First-principles data

Calculations on KAlSnO₄ [#82] with DFT (r2SCAN) yield a volume of 18 Å³ per atom. With PET-OMAD-S (machine-learned potential), we obtain for Y2SbTe [C2/m] a volume of 28 Å³ per atom. Calculations on Na₂MoOF₅ [#107] with hybrid DFT (HSE06) yield a largest spin moment on one atom of 0.532 μB. Calculations on CaTlSeI [R3m] with DFT-LDA yield a formation energy of -1.4 eV per atom.